Al₃TiN₄ in #221, dilute O substituting for N by r²SCAN (remark: with a chemical potential of -2.84 eV for the replaced atom) -> solution energy E_sol (elemental solute reference) -3.84 eV
CaGe₂P₂ in #166 by r²SCAN+rVV10 -> ΔEf -0.5 eV atom⁻¹
YMgZn₀.₄₇₆Al₀.₅₂₄ in #189, random solid solution by r²SCAN -> ΔEf -0.3 eV atom⁻¹
black P in Cmce, As on P's site, in the growth that favours it most by r²SCAN+rVV10 with HSE06 band edges -> defect formation energy E^f for a mid-gap Fermi level 0.10 eV